DFT results

[r2SCAN shifted to the HSE06 gap] monoclinic Ca2CrO4(IO3)2·H2O in P21/c: long-wavelength index of refraction = 1.91, high-frequency dielectric constant ε_∞ = 3.65, refractive index at a wavelength of 589 nm = 1.96, double refraction at long wavelengths = 0.035, birefringence Δn at 589 nm = 0.035, reciprocal dispersive power = 24
[r2SCAN+rVV10 shifted to the HSE06 gap] monoclinic Sb2OF8 in C2/m: long-wavelength index of refraction = 1.48, high-frequency dielectric constant ε_∞ = 2.19, refractive index at a wavelength of 589 nm = 1.50, double refraction at long wavelengths = 0.020, birefringence Δn at 589 nm = 0.021, reciprocal dispersive power = 45
[r2SCAN+rVV10 shifted to the HSE06 gap] tetragonal Cs3Mg2Cl7 in I4/mmm: long-wavelength index of refraction = 1.69, high-frequency dielectric constant ε_∞ = 2.86, refractive index at a wavelength of 589 nm = 1.71, double refraction at long wavelengths = 0.002, birefringence Δn at 589 nm = 0.002, reciprocal dispersive power = 50
[r2SCAN+rVV10 shifted to the HSE06 gap] EuGa2I6 in R3: long-wavelength index of refraction = 1.98, high-frequency dielectric constant ε_∞ = 3.94, refractive index at a wavelength of 589 nm = 2.05, double refraction at long wavelengths = 0.064, birefringence Δn at 589 nm = 0.070, reciprocal dispersive power = 19
[r2SCAN shifted to the HSE06 gap] monoclinic Li3Tb2YSe6 in C2/m: long-wavelength index of refraction = 2.47, high-frequency dielectric constant ε_∞ = 6.08, refractive index at a wavelength of 589 nm = 2.64, double refraction at long wavelengths = 0.105, birefringence Δn at 589 nm = 0.143, direct-transition absorption onset at α = 1 × 10⁴ cm⁻¹ = 3.47 eV
[r2SCAN+U+rVV10 shifted to the HSE06 gap] trigonal MnUCl6 in P-31c: long-wavelength index of refraction = 1.78, high-frequency dielectric constant ε_∞ = 3.18, refractive index at a wavelength of 589 nm = 1.82, double refraction at long wavelengths = 0.052, birefringence Δn at 589 nm = 0.060, reciprocal dispersive power = 32
[r2SCAN+rVV10 shifted to the HSE06 gap] triclinic C22H22Cl2S2 in P-1: long-wavelength index of refraction = 1.91, high-frequency dielectric constant ε_∞ = 3.67, refractive index at a wavelength of 589 nm = 2.01, double refraction at long wavelengths = 0.538, birefringence Δn at 589 nm = 0.695, reciprocal dispersive power = 10
[r2SCAN+rVV10 shifted to the HSE06 gap] monoclinic Li2LaYTe4 in P2/m: long-wavelength index of refraction = 2.75, high-frequency dielectric constant ε_∞ = 7.58, refractive index at a wavelength of 589 nm = 3.17, double refraction at long wavelengths = 0.101, birefringence Δn at 589 nm = 0.183, direct-transition absorption onset at α = 1 × 10⁴ cm⁻¹ = 2.56 eV
[r2SCAN shifted to the HSE06 gap with spin–orbit coupling] AgBi2Se3F in P21/m: long-wavelength index of refraction = 4.07, high-frequency dielectric constant ε_∞ = 16.6, refractive index at a wavelength of 589 nm = 4.27, double refraction at long wavelengths = 0.873, birefringence Δn at 589 nm = 0.573, direct-transition absorption onset at α = 1 × 10⁴ cm⁻¹ = 0.98 eV
[r2SCAN+U shifted to the HSE06 gap] rhombohedral MgFeO3 in R-3: long-wavelength index of refraction = 2.64, high-frequency dielectric constant ε_∞ = 6.99, refractive index at a wavelength of 589 nm = 3.55, double refraction at long wavelengths = 0.254, birefringence Δn at 589 nm = 0.681, direct-transition absorption onset at α = 1 × 10⁴ cm⁻¹ = 1.77 eV
[r2SCAN+rVV10 shifted to the HSE06 gap] KAg2AsSe3S in Cm: long-wavelength index of refraction = 2.64, high-frequency dielectric constant ε_∞ = 6.98, refractive index at a wavelength of 589 nm = 3.26, double refraction at long wavelengths = 0.288, birefringence Δn at 589 nm = 0.636, direct-transition absorption onset at α = 1 × 10⁴ cm⁻¹ = 2.04 eV
[r2SCAN+U shifted to the HSE06 gap] orthorhombic Mg14TiVO16 in Pmmm: long-wavelength index of refraction = 1.79, high-frequency dielectric constant ε_∞ = 3.22, refractive index at a wavelength of 589 nm = 1.83, double refraction at long wavelengths = 0.030, birefringence Δn at 589 nm = 0.045, direct-transition absorption onset at α = 1 × 10⁴ cm⁻¹ = 3.27 eV
[r2SCAN+rVV10 shifted to the HSE06 gap] PaAt4 in C2/m: long-wavelength index of refraction = 2.22, high-frequency dielectric constant ε_∞ = 4.92, refractive index at a wavelength of 589 nm = 2.33, double refraction at long wavelengths = 0.099, birefringence Δn at 589 nm = 0.129, direct-transition absorption onset at α = 1 × 10⁴ cm⁻¹ = 2.68 eV
[r2SCAN+rVV10 shifted to the HSE06 gap] tetragonal K3InBr4 in I4/mmm: long-wavelength index of refraction = 1.85, high-frequency dielectric constant ε_∞ = 3.43, refractive index at a wavelength of 589 nm = 1.95, double refraction at long wavelengths = 0.073, birefringence Δn at 589 nm = 0.129, reciprocal dispersive power = 9.4
[r2SCAN shifted to the HSE06 gap] orthorhombic CsPaMoO6 in Imma: long-wavelength index of refraction = 2.18, high-frequency dielectric constant ε_∞ = 4.75, refractive index at a wavelength of 589 nm = 2.31, double refraction at long wavelengths = 0.019, birefringence Δn at 589 nm = 0.041, direct-transition absorption onset at α = 1 × 10⁴ cm⁻¹ = 3.19 eV
[r2SCAN shifted to the HSE06 gap] monoclinic KNpV2O8 in C2/m: long-wavelength index of refraction = 1.89, high-frequency dielectric constant ε_∞ = 3.56, refractive index at a wavelength of 589 nm = 1.94, double refraction at long wavelengths = 0.041, birefringence Δn at 589 nm = 0.035, reciprocal dispersive power = 20
[r2SCAN+rVV10 shifted to the HSE06 gap] monoclinic C12H12Br2MnN4O2 in C2/c: long-wavelength index of refraction = 1.84, high-frequency dielectric constant ε_∞ = 3.38, refractive index at a wavelength of 589 nm = 1.91, double refraction at long wavelengths = 0.207, birefringence Δn at 589 nm = 0.254, direct-transition absorption onset at α = 1 × 10⁴ cm⁻¹ = 2.75 eV
[r2SCAN shifted to the HSE06 gap] tetragonal FrSr2Nb3O10 in P4/mmm: long-wavelength index of refraction = 2.05, high-frequency dielectric constant ε_∞ = 4.20, refractive index at a wavelength of 589 nm = 2.10, double refraction at long wavelengths = 0.044, birefringence Δn at 589 nm = 0.038, reciprocal dispersive power = 26
[r2SCAN shifted to the HSE06 gap] monoclinic Y(HF)(BF4)2F in P21/m: long-wavelength index of refraction = 1.40, high-frequency dielectric constant ε_∞ = 1.96, refractive index at a wavelength of 589 nm = 1.40, double refraction at long wavelengths = 0.009, birefringence Δn at 589 nm = 0.009, reciprocal dispersive power = 130
[r2SCAN+rVV10 shifted to the HSE06 gap] orthorhombic Ba2MgSnS5 in Cmc21: long-wavelength index of refraction = 2.33, high-frequency dielectric constant ε_∞ = 5.44, refractive index at a wavelength of 589 nm = 2.48, double refraction at long wavelengths = 0.094, birefringence Δn at 589 nm = 0.277, direct-transition absorption onset at α = 1 × 10⁴ cm⁻¹ = 1.49 eV
[r2SCAN shifted to the HSE06 gap] Na2Mn2VSe4 in C2/m: long-wavelength index of refraction = 2.42, high-frequency dielectric constant ε_∞ = 5.84, refractive index at a wavelength of 589 nm = 2.60, double refraction at long wavelengths = 0.222, birefringence Δn at 589 nm = 0.315, direct-transition absorption onset at α = 1 × 10⁴ cm⁻¹ = 2.68 eV
[r2SCAN+U shifted to the HSE06 gap] monoclinic Li4FeIrO6 in C2: long-wavelength index of refraction = 2.75, high-frequency dielectric constant ε_∞ = 7.54, double refraction at long wavelengths = 0.897, birefringence Δn at 589 nm = 2.242, direct-transition absorption onset at α = 1 × 10⁴ cm⁻¹ = 1.54 eV, calculated energy difference ΔE (absorption onset minus band gap) = 0.05 eV
[r2SCAN shifted to the HSE06 gap with spin–orbit coupling] monoclinic Ca2PbCdCl8 in P2/m: long-wavelength index of refraction = 1.83, high-frequency dielectric constant ε_∞ = 3.35, refractive index at a wavelength of 589 nm = 1.87, double refraction at long wavelengths = 0.055, birefringence Δn at 589 nm = 0.061, reciprocal dispersive power = 26
[r2SCAN+rVV10 shifted to the HSE06 gap] tetragonal BaSrSeF2 in P4mm: long-wavelength index of refraction = 1.84, high-frequency dielectric constant ε_∞ = 3.37, refractive index at a wavelength of 589 nm = 1.90, double refraction at long wavelengths = 0.056, birefringence Δn at 589 nm = 0.073, reciprocal dispersive power = 19